DFT results

the reactant complex of the gas-phase ligand exchange TaF5 + AlH(CH3)2 → TaHF4 + Al(CH3)2F, singlet by r²SCAN-D4//ωB97X-D3(BJ) (remark: not checked against measurements) => relative enthalpy at 298 K (vs. separated reactants) -107.7 kJ mol⁻¹
wurtzite AlN with Ca on 12.5% of the cation sites and Ti on 12.5% of the cation sites, stress-free, one quasi-random Al36Ca6Ti6N48 cell, uniform polarization reversal through the layered hexagonal structure by r²SCAN (remark: not checked against measurements) => ferroelectric switching energy barrier 177.4 meV per formula unit, E_reversed − E_initial (dopants fixed in place) -4.2 meV per formula unit, c-axis spontaneous polarization, half the polarization change on switching 122.4 μC cm⁻²
gas-phase EI fragmentation CHFClBr + e⁻ → [CHFBr]⁺ + Cl + 2e⁻ by ωB97M-V//ωB97X-D3(BJ) => E_th (thermochemical, 0 K) 11.71 eV
Pt_5 on clean monoclinic HfO2(-111), most stable configuration found, no reaction with the surface by r²SCAN+rVV10 (remark: this method missed its lab check) => formation energy per metal atom (reference: bulk metal) 1.64 eV, cluster binding energy per atom with respect to atoms in vacuum (> 0 if bound) 4.47 eV, fragmentation energy, N → 3 + 2 atoms, both fragments adsorbed 1.89 eV
Ir(111) surface with a 1/4 ML (2×2) oxygen overlayer in fcc hollow sites, C atom (bonded to H, 2 C and Co; one of 5 alike) of intact adsorbed CoCp(CO)2, surface coverage 0.98 nm⁻² by PBEsol ΔSCF on r²SCAN+rVV10 geometries (remark: its lab check passed, but had no case like this; partly dissociated, with a bond stretched by over 18%; at best metastable, as a reacted form is lower; a bond of the surface opens) => C 1s core-level binding energy (CLBE, Fermi-level reference, aligned to one measured peak) 284.09 eV
first intermediate in the aqueous cleavage of the Si-N bond of Si(NHSiH3)(OSiH3)(OH)-NHSiH3 (a cluster model of silicon oxynitride) by OH⁻, 3 further explicit waters, etchant at 1 mol/L, associative path; at this point: adduct by B3LYP-D4/C-PCM => internuclear distance of the scissile Si–N bond to the leaving group 1.767 Å
dissociative ionization of gaseous InCl3(AsH3) into InCl2(AsH3) + Cl⁺ + 2 e⁻ by electron impact by r²SCAN-D4//ωB97X-D3(BJ) (remark: not checked against measurements) => E_th (thermochemical, 0 K) 16.84 eV
InGaZnO4 (indium gallium zinc oxide) (space group P2/m, #10), complex formed by a Zn antisite on the Ga site and a Ga antisite on the Zn site, Ga and Zn ordered in rows, charge 0, atom: Ga with 5 O at 1.86 to 2.09 Å, part of the defect by r²SCAN ΔSCF (remark: such values missed their lab check, which had only other elements) => change in gallium 2p binding energy from its perfect-crystal value 0.13 eV, initial-state component of the gallium 2p XPS chemical shift, referenced to the defect-free host 0.12 eV, core-hole screening component of the gallium 2p XPS chemical shift vs. the defect-free crystal 0.01 eV
baddeleyite (zirconium(IV) oxide), complex formed by the F interstitial and Zr-site Ge, minimum-energy configuration at every charge state by DD-r²SCAN (remark: not checked against measurements) => charge-state -3 relaxation volume, Fermi level pinned to the valence band edge 18.5 Å^3, relaxation volume for q = -3, E_F at the CBM 17.6 Å^3, biaxial strain coefficient of the formation energy ((001) plane, tensile strain positive) in charge state -3, Fermi energy at the valence-band maximum -170 meV/%, linear coefficient of E_f(ε) for uniaxial stress in the [100] direction, ε > 0 in tension, charge state -3, ε_F at the VBM -183 meV/%
Si-terminated fluorite-type CoSi2(100) with one C adatom per surface cell, surface area per cell: 113 Å² by r²SCAN (remark: the bare face reconstructs in this cell) => mean Si-C bond length between added atoms and substrate 1.94 Å
pristine Ru(0001), band of the symmetric N-H stretch of NH2 bonded to two Ru (one mode per cell) at the reacting site after the step NH3 → NH2* + H* (NH3 dissociates at a bond to H), 1.0 nm² surface cell by r²SCAN+rVV10 (remark: such values missed their lab check in r2SCAN+rVV10; the product may have lower forms) => band position (harmonic approximation) 3406 cm-1, Morse-corrected vibrational frequency 3237 cm-1, harmonic frequency with H replaced by D 2460 cm-1
H2O on unpassivated amorphous Al2O3, 0.90 intact molecules per nm² by rev-vdW-DF2//r²SCAN+rVV10 (remark: not checked against measurements; one small patch, and a learned potential made the glass; at best metastable, as a reacted form is lower in r2SCAN+rVV10) => ΔE_ads (negative means binding) -1.19 eV
gaseous Sn(OAc)⁻, triplet, rearranged, anion of: (acetato)tin by ωB97X-D3(BJ) => net Hirshfeld charge on the Sn atom -0.42 e, Hirshfeld spin density on Sn 1.89
SiC (space group P63mc), recoiling Si atom, 4H polytype, on one of the polytype's inequivalent sites, bonded to 4 C, 192-atom cell at 0 K, kicked along [0 1 -1 0.21], 68° from pointing at a bonded neighbour, on a line that passes 1.7 Å from the Si atom 2.6 Å ahead by r²SCAN molecular dynamics (remark: not checked against measurements; from the kinematics of one head-on collision with a free atom) => kinematic threshold energy E_th of incident Xe ions for any lasting lattice damage 40.8 eV, minimum incident electron energy to transfer the threshold displacement energy (any surviving defect) 245 keV
reaction Co(acac)2* → Co(CH3C(O)CHC(CH2)O)(acac)* + H* on Al/Co-terminated CoAl(110), acac: acetylacetonate by optB88-vdW//rev-vdW-DF2 (remark: this method puts whole depositions too far uphill; the program warned about an electronic state) => energy of reaction with all species adsorbed separately -0.77 eV
pristine Cu(111), reaction RuCp2 → C10H9Ru* + H* (by C-H scission; RuCp2 = bis(cyclopentadienyl)ruthenium) at a full inhibitor layer of 3-hexyne (bound by hexyne → C6H9* + ½ H2; 2.7 per nm²), surface cell area 1.48 nm² by rev-vdW-DF2//r²SCAN+rVV10 (remark: not checked against measurements; the inhibitors move aside, over an unknown barrier) => final-state energy with products adsorbed, relative to reactants at infinite separation 0.77 eV
amorphous In-Ga-Zn oxide (In:Ga:Zn = 1:1:2), O atom (neighbours Ga at 1.81 Å (which has 4 O), In at 2.13 Å (5 O), In at 2.19 Å (5 O); 2.43 Å from the defect) at interstitial H (charge -1; as H on metal; nearest metals In at 1.8 Å, In at 2.0 Å, In at 2.9 Å, Zn at 3.0 Å and Zn at 3.0 Å) by LAK on r²SCAN geometries (remark: such values missed their lab check; a learned potential made the glass; usually not the lowest form at this charge; includes a lasting rearrangement of the glass) => ¹⁷O quadrupolar coupling constant C_Q 3.57 MHz, electric-field-gradient (EFG) asymmetry η 0.47
amorphous In-Ga-Zn oxide (In:Ga:Zn = 2:1:2), O atom (neighbours Zn at 2.01 Å (which has 4 O), Zn at 2.03 Å (4 O), In at 2.14 Å (5 O), In at 2.31 Å (4 O); 2.43 Å from the defect) at an O vacancy (charge 0; the missing O was bonded to 3 In and 1 Ga; nearest metals Ga at 1.6 Å, In at 1.9 Å, In at 2.4 Å, In at 2.4 Å and Ga at 3.5 Å) by r²SCAN with half a core hole (remark: such values missed their lab check; a learned potential made the glass) => O K-edge XAS onset shift vs. the same atom in the defect-free structure -0.10 eV, O K-edge absorption centroid shift relative to the same atom without the defect -0.31 eV
α-cristobalite SiO2(101) with 2.4 OSiMe3 and 2.4 OH per nm², etch step (*O)Si(CH3)3 + HBr(g) → (*O)SiBr(CH3)2 + CH4(g) (HBr replacing CH3), 1.63 nm² cell by ωB97M-V//r²SCAN+rVV10 with a CCSD(T) cluster correction (remark: r2SCAN+rVV10 missed its lab check on barriers) => intrinsic barrier from the adsorbed state 1.59 eV, E_TS relative to the separated reactants 1.23 eV, transition-state energy relative to the adsorbed products 2.57 eV, overall activation barrier including product desorption (maximum energy increase from any state to a subsequent one) 1.59 eV
otherwise uncovered silicon (001) surface with 2×1 periodicity, reaction SiHCl* → SiH* + Cl* (decomposition of an adsorbed fragment; the group's Cl moves to a surface Si atom that is two bonds from its site) bridging the two atoms of one dimer (Si and Si), 2.36 nm² supercell by r²SCAN+rVV10 (remark: this method missed its lab check on barriers) => E_a 0.75 eV, reverse barrier 0.71 eV
cluster of 4 Pt atoms on a WS2 monolayer, most stable configuration found, no reaction with the surface by r²SCAN+rVV10 (remark: this method missed its lab check) => per-atom dissociation energy of the supported cluster into isolated adatoms 1.16 eV, binding energy of one atom to the rest of the adsorbed cluster, relative to an isolated adatom (positive if bound) 2.22 eV, formation energy per metal atom (reference: bulk metal) 2.17 eV, cluster binding energy per atom with respect to atoms in vacuum (> 0 if bound) 3.94 eV, fragmentation energy, N → 2 + 2 atoms, both fragments adsorbed 3.54 eV
surface-hydroxylated bixbyite-structured Y2O3(111) bearing 3.1 bridge-bonded OH per nm², surface Y atom (bonded to 6 O; 1.6 Å below the surface's top heavy atom; one of 13 alike) by HSE06 ΔSCF on r²SCAN+rVV10 geometries (remark: its lab check passed, but had no case like this; less sure for a transition metal in a compound) => Y 3d5/2 binding energy shift relative to the substrate peak 0.42 eV
dissociative electron capture by gaseous LaOCl to give LaCl + O⁻ by ωB97M-V//ωB97X-D3(BJ) (remark: not checked against measurements; a ground state's spin is unsure; spin-contaminated) => E_th (thermochemical, 0 K) 6.14 eV
zinc-blende GeSi, Ge vacancy, ordered structure, +2 charge state, defect concentration 1×10²⁰ cm⁻³, electron-phonon scattering neglected by HSE06 (partly with r²SCAN force constants) + T-matrix and Boltzmann transport (remark: the same calculation in r2SCAN missed its lab check on dopants that give free carriers; from a small supercell, whose images affect the defect strongly; the real, disordered material conducts heat much less well; a lower structure may have been missed; this charge state may not be the stable one; rough, as an atom is too loosely held to be harmonic) => lattice thermal conductivity at 300 K with a boundary scattering length of 20 nm 6.45 W/(m K), lattice thermal conductivity at 300 K with a boundary scattering length of 100 nm 10.4 W/(m K), lattice thermal conductivity at 300 K with a boundary scattering length of 1000 nm 13.5 W/(m K)
ZrSiO4 (amorphous), reaction Si-O + H2O → Si-OH + H-O of one molecule with one Si-O bond, single representative site, bond length 1.58 Å, bond angle 140° at the leaving O, nearest neighbors 4 O for the attacked Si and 1 Si and 1 Zr for the leaving O by PBE0-D3(BJ) on r²SCAN+rVV10 geometries (remark: barely checked against measurements; a learned potential made the glass; other bonds change too; probably about 0.2 eV too low, to judge by coupled cluster on molecules; the search is unsure in glasses with a metal; the attacked bond doesn't fully break) => barrier height ΔE‡ relative to the infinitely separated molecule and glass 1.17 eV
Mo substituting for Ni at the Σ5 (310)[001] symmetric tilt grain boundary in CsCl-type NiAl, 3.86 solute atoms per nm² by r²SCAN => nearest-neighbour Mo–Al spacing (minimum) 2.69 Å, nearest-neighbour Mo–Ni spacing (minimum) 2.79 Å, d_min(Mo-Mo) 2.86 Å, dilation normal to the GB plane relative to the clean GB 0.21 Å
gas-phase reaction RuCl2Br2⁻ → RuCl2Br⁻ + Br by ωB97M-V//ωB97X-D3(BJ) (remark: not checked against measurements) => dissociation energy D_0 2.09 eV
bare Co(0001), Al atom (in C4H10Al; bonded to 2 C, and to 3 Co of the surface) of reacted AlEt3 (split into C4H10Al (on Co) and C2H5 (on Co)), coverage 1.19 per nm² by r²SCAN ΔSCF on r²SCAN+rVV10 geometries (remark: its lab check passed, but had no case like this; its calibration, in a metal, may not carry over; other products may be lower) => Al 2p3/2 core-level binding energy (CLBE, Fermi-level reference, aligned to one measured peak) 72.18 eV
β-trisilicon tetranitride, N-site As, defect conc. 1E20/cm3, N site (Wyckoff 6h), net charge +2, interstitial-like As next to the vacated site, excl. carrier scattering of phonons by PBEsol (partly with r²SCAN force constants) + T-matrix and Boltzmann transport (remark: the same calculation in r2SCAN missed its lab check on dopants that give free carriers; the defect's scattering is probably a little low; this method makes the pure crystal's conductivity far too high) => mean defect scattering rate of 2 THz phonons 16 ns⁻¹, mean defect scattering rate of 3 THz phonons 310 ns⁻¹, mean defect scattering rate of 4 THz phonons 340 ns⁻¹, mean defect scattering rate of 6 THz phonons 200 ns⁻¹, mean defect scattering rate of 8 THz phonons 180 ns⁻¹, mean defect scattering rate of 12 THz phonons 180 ns⁻¹
HfZrO4 (hafnium zirconate) (space group Pc, #7), Hf-site Au, polar orthorhombic phase, Hf and Zr in alternate (001) planes, charge -3, atom: O with 1 Au at 2.02 Å, 2 Zr at 2.05 to 2.50 Å, 1 Hf at 2.19 Å and 2 O at 2.44 to 2.48 Å, 2.0 Å from the defect by r²SCAN ΔSCF (remark: such values missed their lab check) => ΔE_B(O 1s) relative to the same site in the perfect lattice -0.22 eV, O 1s binding energy minus its site-averaged value in the defect-free lattice -0.44 eV, initial-state contribution to the O 1s core-level shift relative to the same site in the perfect crystal 0.05 eV, screening contribution to the O 1s binding-energy shift with respect to the corresponding site in the pristine crystal -0.27 eV
Lu-doped polar orthorhombic ZrO2 (Pca2₁) with Lu on 18.8% of cation sites and charge-compensating vacancies on 4.69% of O sites, cell and ions relaxed to zero stress, single Zr26Lu6O61 SQS cell, single-domain state, 1 along the long axis, 3 along P measured from the fluorite phase by HSE (remark: not checked against measurements; the polar phase is strongly distorted) => piezoelectric tensor component e31 0.40 C/m², piezoelectric tensor component e32 -0.76 C/m², piezoelectric tensor component e15 0.15 C/m², piezoelectric tensor component e24 0.52 C/m²
hydrogen-passivated (2×1) reconstruction of the silicon (001) surface, outside the reaction site, reaction Ge2H6(g) → GeH3* + GeH3* (dissociative adsorption; GeH3 goes to the Ga atom and GeH3 to the Si atom) at the two atoms of one dimer (bare Si and bare Ga), 2.36 nm² supercell by r²SCAN+rVV10 (remark: this method missed its lab check on barriers) => forward reaction barrier from the adsorbed state 0.69 eV, TS energy vs. separated reactants 0.13 eV, reverse barrier 1.21 eV, overall kinetic barrier (largest cumulative energy climb between any state and a later one) 0.69 eV